Computed values

Crystal; Symmetry; Method; Formation energy [eV per atom]
PuBe4H12; Im-3; r2SCAN; -0.14